Simulation summary

- silicon (100) surface in the 2×1 reconstruction with one fluorine atom at each end of every dimer, etch step (*Si)2(*SiF)CF + F2(g) → (*Si)(*SiF)CF2 + *SiF (F2 breaking the C-Si back bond; C in place of the reacting Si atom), 1.18 nm² surface cell: r2SCAN+rVV10 (remark: its k-points omit Γ, so the gap may be too wide) slab valence band maximum (VBM) including surface states, relative to vacuum, before reaction -6.77 eV, lowest unoccupied orbital energy of the initial slab on the absolute vacuum scale -5.40 eV, vacuum-referenced energy of the slab's highest occupied state after reaction and desorption of any volatile product -6.87 eV, lowest unoccupied eigenvalue of the reacted slab, referenced to the vacuum level, with no gas-phase products present -5.29 eV
- a-SiO2 surface at a coverage of 4.1 Si-CH3 nm⁻², etch step (*O)3Si(CH3) + HF(g) + HF(g) → (*O)2SiF(CH3) + *OH + HF(g) (HF breaking the Si-O back bond, with a second HF as the proton's relay), initial d(Si-O) = 1.62, 1.64, 1.67 Å and d(Si-C) = 1.85 Å at the reacting Si, 1.62 Å bond broken, cell area 1.45 nm²: r2SCAN+rVV10 (remark: may include the release of crowding strain; one patch of a glass that a learned potential made; one site of one small amorphous model) vacuum-referenced energy of the slab's highest occupied state after reaction and desorption of any volatile product -6.84 eV, lowest unoccupied eigenvalue of the reacted slab, referenced to the vacuum level, with no gas-phase products present -1.12 eV, change in perpendicular dipole moment per cell from the starting surface to the end of the step (positive towards the vacuum, any evolved gas removed) 0.05 e Å
- β-Si3N4(0001) (NH2: 6.0 nm⁻², NH: 6.0 nm⁻²), etch step (*N)2(*NH)Si(OH) + HCl(g) → (*N)2SiCl(OH)···*NH2 (HCl adding across the Si-N back bond (to *NH)), 1.50 nm² surface cell: r2SCAN+rVV10 slab valence band maximum (VBM) including surface states, relative to vacuum, before reaction -4.49 eV, lowest unoccupied orbital energy of the initial slab on the absolute vacuum scale -0.58 eV
- aminated monoclinic HfO2(001), with 3.8 bridging NH2 and 3.8 bridging OH per nm², after replacing 2.8 NH2 per nm² by Br, 1.05 nm² surface cell: HSE06//r2SCAN+rVV10 (remark: the starting surface has a lower form) HOMO level of the slab relative to vacuum -7.53 eV, E_LUMO − E_vac of the slab -2.57 eV